formula & space group & method & calculated smallest direct gap [eV] \\
\hline
vanadium pentafluoride & Cc, #9 & DD-r²SCANH & 8.418 \\